DFT results

When the (010) surface of ZrSi2 in Cmcm is calculated with r2SCAN, the surface energy γ is 1.9 J m-2.

When a (20-1)-oriented Al2 S6 Zn3 surface in C2, #5 is calculated with r2SCAN, the surface energy γ is 0.6 J m-2.

When a (102)-oriented Be1 Mg3 S4 surface in I-42m, #121 is calculated with r2SCAN, the surface energy γ is 0.6 J m-2.

When a (10-11)-oriented tetraphosphorus nonaoxide surface in R-3c, #167 is calculated with r²SCAN+rVV10, the surface energy γ is 0.3 J m-2.